BiNiF6 in No. 148, Mn_Ni, 1 in every 4 substituted by MS0 (remark: doubtful) → M_tot per cell 7 μB
Mo5Pt4 in No. 139 by r²SCAN → N(E) within ~0.4 eV of EF 0.790 states/eV per atom